Calculated properties

1. BC8 Ge, neutral v(Ge), 32-atom cell, μ_i = μ_i(pure element): PET-MAD-S 1.6 (machine-learned potential) energy of formation 1.49 eV [experimental value: Ge (diamond cubic, Fd-3m): vacancy formation energy = 2 eV (approximate, charged vacancies, quenching)]
2. B12AsP (R3m), neutral v(B) (site 3 of 4), 56-atom cell, μ_i = μ_i(pure element): r2SCAN energy of formation 5.12 eV
3. Ge3Si2C (P3m1), neutral v(C), 24-atom cell, μ_i = μ_i(pure element): PET-OMat-S (machine-learned potential) energy of formation -1.50 eV
4. Rb2Hf2O5 (P4/mmm), neutral v(Hf), 36-atom cell, μ_i = μ_i(pure element): PBEsol energy of formation 14.51 eV
5. MoP (P63/mmc), neutral P(Mo) (site 2 of 2), molybdenum-rich, 32 atoms/cell: LAK (remark: doubtful: it includes the strain energy of another functional's geometry) energy of formation 5.47 eV
6. ScInN2 (R-3m), neutral Sc(In), 32-atom cell, μ_i = μ_i(pure element): PBEsol energy of formation -4.21 eV
7. TiAl2 (Cmmm), neutral v(Al) (site 1 of 3), titanium-rich, 36 atoms/cell: PBEsol energy of formation 1.40 eV
8. Fe7Co (Im-3m), neutral Fe-on-Co antisite, 32-atom cell, Fe-rich: r2SCAN (remark: doubtful: it includes the strain energy of another functional's geometry) energy of formation 0.03 eV